DFT results

Within r2SCAN meta-GGA, K4(H3AsO4)(HSO4)2(SO4) in No. 2 is found to have a number of electrons in occupied 4p states per As atom of 1.3, an arsenic 4p band centre (filled states only, valence band top at zero) of -5.55 eV, a number of electrons in occupied 3p states per S atom of 1.3, a sulfur 3p band centre (filled states only, valence band top at zero) of -5.80 eV, a number of electrons in occupied 2p states per O atom of 4.9 and an oxygen 2p band centre (filled states only, valence band top at zero) of -2.81 eV. Tm4Mn4Sn7 in I4/mmm was studied in r2SCAN meta-GGA, where its formation energy equals -0.49 eV/atom. BaCa3Pd in I4mm was studied in r2SCAN+rVV10, where its free-carrier plasma energy without interband screening equals 2.39 eV, its minimum unscreened ħω_p over polarizations equals 2.11 eV, its lowest volume plasmon energy Ep equals 7.40 eV, its plasmonic quality factor −ε1/ε2 at 633 nm equals 0.89, its fraction of incident sunlight absorbed by an opaque specimen equals 38 % and its visible light transmittance of a 10 nm film equals 51 %. WMo in No. 67 was studied in r2SCAN meta-GGA, where its W 5d partial density of states at the Fermi level per eV per W atom equals 0.35 and its Mo 4d partial density of states at the Fermi level per eV per Mo atom equals 0.44. Mg4Au2Ga in No. 166 was studied in r2SCAN meta-GGA, where its formation energy equals -0.42 eV/atom. ScMgSn in No. 129 was studied in r2SCAN meta-GGA, where its distance between the nearest scandium and tin atoms equals 2.93 Å and its distance between the nearest magnesium and tin atoms equals 2.96 Å. Within r2SCAN meta-GGA, ScHf2Cu4Si4 in Immm is found to have an average QTAIM atomic volume of Sc of 11.2 Å^3, an average QTAIM atomic volume of Hf of 13.6 Å^3, an average QTAIM atomic volume of Cu of 13.2 Å^3 and an average QTAIM atomic volume of Si of 17.5 Å^3. RbTaCl6 in No. 15 was studied in r2SCAN+rVV10, where its mean atoms-in-molecules (AIM) charge on Rb equals 0.89 e, its mean atoms-in-molecules (AIM) charge on Ta equals 2.62 e and its mean atoms-in-molecules (AIM) charge on Cl equals -0.59 e. LiSr2RuN4 in No. 11 was studied in r2SCAN shifted to the HSE06 gap, where its calculated absorption onset relative to the band gap equals 0.00 eV, its threshold energy for direct absorption of 10 per micrometer equals 0.91 eV, its absorption coefficient at 589 nm from direct transitions equals 0.13 per μm and its ideal solar cell efficiency for a 0.5 μm thick absorber with direct absorption only equals 27.5 %. Within r2SCAN meta-GGA, AcAgO2 in No. 194 is found to have a cell volume per atom of 21.2 Å^3/atom. CsCuPS4 in No. 140 was studied in r2SCAN+rVV10, where its electron effective mass m* equals 3.40 m_0. La7Bi2SbN2 in I4/mmm was studied in r2SCAN+rVV10, where its real dielectric function ε1(633 nm) equals 5.1 and its dielectric loss factor ε″ at 633 nm wavelength equals 5.8.